Calculated properties

CO<sub>2</sub> (carbon dioxide) in R-3c, at 1 GPa by HSE06+D3 → computed band gap 8.47 eV
chalcopyrite copper gallium sulfide by PET-MAD-S 1.6+D3(BJ) (machine-learned potential) → Voigt–Reuss–Hill shear modulus 32.95 GPa, polycrystalline Young's modulus (Hill) 87.23 GPa, c<sub>11</sub> 108.1 GPa, c<sub>12</sub> 68.95 GPa, c<sub>13</sub> 70.00 GPa, c<sub>33</sub> 108.1 GPa
GaAl<sub>4</sub>AsSb<sub>4</sub> in Imm2, at 1 GPa by DFT-HSE06 → computed smallest direct gap 1.367 eV
NbRh<sub>2</sub>Al<sub>5</sub> in Cm by DFT-r2SCAN → ΔH<sub>f</sub> -0.56 eV per atom